Computed values

With r²SCAN with spin-orbit coupling, ΔSCF scaled to measurement, we obtain for Rb2ZrO3 [Cmcm] (ion: Bi3+) an energy of Bi³⁺'s A band in absorption of 3.05 eV.